Computed values

LAK on r2SCAN geometries run on amorphous InGaZnO4 with a low mass density of 5.24 g cm⁻³, O atom (bonded to 2 Ga and 1 Zn; 3.48 Å from the defect) at interstitial H (charge +1; as a hydroxyl; nearest metals Ga at 2.4 Å, Zn at 2.5 Å, Ga at 2.7 Å, Ga at 3.4 Å and Zn at 3.5 Å) (remark: such values missed their lab check; a learned potential made the glass) finished: quadrupole coupling C_Q of ¹⁷O = 5.25 MHz